DFT results

Within HSE06 hybrid DFT, Fe substituting for Mn in V2MoMn in Fm-3m (1 in 8) is found to have a near-Fermi-level density of states (DOS, window half-width ≈ 0.4 eV) of 0.509 states/eV per atom.

Fe5Si3 in P63/mcm was studied in vdW-DF2, where its near-Fermi-level density of states (DOS, window half-width ≈ 0.4 eV) equals 0.862 states/eV per atom, its spin polarization around the Fermi energy equals -48.24 % and its highest spin moment of any atom equals 1.842 μB. Measurements on it find an ordered moment of 1.05 μB (Mn5Si3 type, for Fe, one of two inequivalent Fe sites).

Within r2SCAN meta-GGA, a (100) slab of TiHf2Si2 in P4/mbm (10.1 Å film) is found to have an electron work function of 3.8 eV.

The point defect V_B^{0} (3-fold site) in Mn2MoB4 in Immm (35-atom cell) was studied in HISS, where its near-Fermi-level density of states (DOS, window half-width ≈ 0.4 eV) equals 0.209 states/eV per atom, its spin polarization around the Fermi energy equals 15.62 %, its total spin moment ms of the cell equals 29.07 μB and its highest spin moment of any atom equals 3.292 μB.

A (111) slab of cubic Pt3Zr (9.2 Å film) was studied in r2SCAN+D3(BJ), where its electron work function equals 5.1 eV.

The point defect Ag_Ir in Al4IrYSi2 in P4/mmm (1 in 4) was studied in HSE06 hybrid DFT, where its near-Fermi-level density of states (DOS, window half-width ≈ 0.4 eV) equals 0.256 states/eV per atom.

Within WC, ZnCo2Mn in Fm-3m is found to have a near-Fermi-level density of states (DOS, window half-width ≈ 0.4 eV) of 1.061 states/eV per atom, a spin polarization around the Fermi energy of 49.77 % and a highest spin moment of any atom of 2.299 μB.

PBr5 in Pbcm was studied in HISS+SOC, where its calculated band gap equals 3.0 eV.

The point defect P_O (site 1 of 2) in ramsdellite TiO2 (1 in 16) was studied in r2SCAN meta-GGA, where its total spin moment ms of the cell equals 1 μB and its highest spin moment of any atom equals 0.488 μB.

Mg4ScTi3Rh4Pt4 in P-42m was studied in MS-B86bl (remark: doubtful: it includes the strain energy of another functional's geometry), where its E_form equals -0.9 eV/atom.

The point defect V_Ta^{0} (next to 12 Ta and 2 W) in WTa5 in Cmmm (24-atom cell) was studied in HSE06 hybrid DFT, where its near-Fermi-level density of states (DOS, window half-width ≈ 0.4 eV) equals 0.861 states/eV per atom.

Within HSE06 hybrid DFT, a (100) slab of CdPb4Te5 in C2/m (3.9 Å film) is found to have an ionization potential of 4.7 eV.

Within rMS-RPBEl, InZnScMg in F-43m is found to have a near-Fermi-level density of states (DOS, window half-width ≈ 0.2 eV) of 0.352 states/eV per atom and a mean carrier speed at the Fermi energy of 5.700 10⁵ m/s.

The (010) surface of Rh2S3 in Pbcn (11.9 Å film) was studied in HSE06 hybrid DFT, where its calculated Eg (direct) equals 0.730 eV. In experiments on bulk Rh2S3 (orthorhombic, Pbcn), the band gap is 0.8 eV (thermal gap).

P substituting for O (site 2 of 2) in K3YB2O6 in Pnnm (1 in 24) was studied in SevenNet-0 (machine-learned potential), where its substitutional energy equals 5.6 eV.

Within HSE06+D3, Ga6InAlTe4Se4 in P1 is found to have an excess enthalpy over a mechanical mixture of Cm InGa3Te2Se2 and Cm AlGa3Te2Se2 of -0.155 meV atom⁻¹.